| formula | space group | case | method | remark | result |
|---|---|---|---|---|---|
| Cl at an interstitial site in low-density amorphous InGaZnO4, ρ = 4.75 g cm⁻³ | - | at a site where it rests at charge -1 as a chloride ion, with Cl bonded to Zn at 2.25 Å, Fermi level at the conduction band minimum, against ½Cl2 | HISS | a learned potential made the glass; not checked against measurements; one site in one model | formation energy (charge -1) -2.19 eV |
| rearranged amorphous Si3N4 with F and NH | - | one impact of a neutral 25 eV Ne atom, impinging along the normal, aimed 0.1 Å from the highest Si, with the line 0.69 Å from an F atom 0.6 Å over the top and 0.10 Å from an Si atom 0.8 Å under the top, surface at 0 K, depths below the host's highest atom (above it negative) | r2SCAN molecular dynamics | one trajectory, not a mean; a learned potential made the glass | gain in potential energy (at 31.6 fs) 10.57 eV; gain in potential energy (at 40.6 fs) 8.73 eV; gain in potential energy (at 49.6 fs) 10.77 eV; gain in potential energy (at 64.6 fs) 14.84 eV; gain in potential energy (at 87.1 fs) 17.26 eV; gain in potential energy (at 127.6 fs) 12.66 eV |
| hexagonal gallium nitride | P63mc | substitutional Sc on the Ga site at a pure-edge threading dislocation (b = a), Burgers vector 1/3⟨11-20⟩, line along [0001], glide plane (1-100), core structure: 8 ring, one defect per 10.4 Å of line | HSE06 on r2SCAN geometries | the same calculation in r2SCAN missed its lab check in Si; the clean core has a lower form, which was corrected for; the core shifts or is rebuilt, so it depends on the defects' spacing | binding energy to the dislocation (positive if they attract, Fermi level 0.65 eV above the valence band) 1.71 eV; binding energy to the dislocation (positive if they attract, Fermi level 2.84 eV above the valence band) 1.71 eV |
| Ge(110), with one H on each top Ge atom | - | etch step Cl2(g) → Cl (on a further Ge) + Cl (on the site's own Ge and its neighbour Ge), with the surface's Ge-Ge and Ge-Ge parted (the first reaction of Cl2 near the Ge-Ge back bond of (*Ge)(*GeH)2GeCl), 1.36 nm² cell | r2SCAN+rVV10 | this method missed its lab check on barriers; another bond may react more easily | activation barrier (from the adsorbed state) 0.60 eV; transition-state energy (relative to the separated reactants) 0.32 eV; reverse barrier 1.08 eV; overall barrier (largest rise from any state to a later one) 0.60 eV |
| amorphous InZnO_x (In/Zn = 1/2) | - | Zn atom (bonded to 4 O; 2.89 Å from the defect) at an O vacancy (charge 0; the missing O was bonded to 2 In and 1 Zn; nearest metals In at 1.6 Å, Zn at 1.6 Å, In at 2.1 Å, Zn at 2.9 Å and Zn at 3.2 Å) | r2SCAN | such values missed their lab check; a learned potential made the glass | quadrupole coupling C_Q of ⁶⁷Zn -19.6 MHz; field-gradient asymmetry η 0.77 |
| tetragonal (P42/nmc) Hf0.5Zr0.5O2 with Sc on 9.38% of the cation sites and V on 9.38% of the cation sites | - | stress-free, one quasi-random Hf13Zr13Sc3V3O64 cell | r2SCAN+rVV10 | this method missed its lab check | energy relative to the polar Pca21 phase -19.0 meV per formula unit |
| MoF5 adsorbed on Si-terminated Mo3Si(110) with 17.7 × 10¹⁴ atoms/cm² of predeposited Si | - | in-plane cell area 1.35 nm² | rev-vdW-DF2 | this method missed its lab check on clean surfaces; the surface itself rearranges; the search may have missed a lower arrangement of the layer | adsorption energy (negative if bound) -2.01 eV |
| single Bi adatom on clean NiSi(010) (Pnma setting with b as the shortest axis) | - | - | RPBE | the same calculation in r2SCAN+rVV10 missed its lab check on barriers; the thin slab distorts; the surface is metastable, as it has a lower form | hopping diffusion barrier in the second easiest direction 0.636 eV |
| HfO2 | Pca21 | Si on Hf's site next to a vacancy of O, charge -3, spin 1/2, on the O site with 3 Hf at a mean 2.10 Å, about C1 symmetry, nucleus: O with 3 Hf at 2.04 to 2.10 Å, 2.89 Å from the atom with the most spin | HSE06 | the electron may be partly the host's own | net p spin on the atom (in its PAW sphere) 0.014 electrons |
| neutral 180-degree domain wall in single-layer GeS with the SnS structure | - | at +4% strain along the armchair axis with the other axis held, started on a row with an upper metal, two walls per 10 cells | r2SCAN+rVV10 | not checked against measurements; the wall may be at a saddle, and functionals differ widely | wall energy (negative if stripes are preferred) 246.31 meV/Å; wall width (from the steepest gradient between rows) 4.2 Å; peak polar displacement between the walls as a share of the uniform layer's 1.09 |
| otherwise H-covered Si(110) | - | band of the bend of SiH bonded to three Si (8 modes per cell) beside the reacting site before the step SiCl4(g) → SiCl3* + Cl* (at two bonded surface atoms (bare Si and bare Si)), 1.3 nm² cell | rev-vdW-DF2 | - | harmonic wavenumber (intensity-weighted mean) 603 cm-1 |
| oxygen interstitial near the heterointerface of an amorphous Al2O3 film on amorphous InGaZn4O7 | - | 4.3 Å into the amorphous InGaZn4O7 from interface 1, bonded to 1 Ga + 1 In + 2 Zn at charge 0, bonded to 2 Al + 1 In + 1 Zn at charge -2 | TASK | one site in one model; a metastable level in HSE06; the glass itself may hold the carrier; includes a wider rearrangement of the stack; not converged with the cell's size; its depth differs with its charge; the same calculation in HSE06 missed its lab check | transition level above valence band of amorphous InGaZn4O7 (-1/-2) 0.08 eV |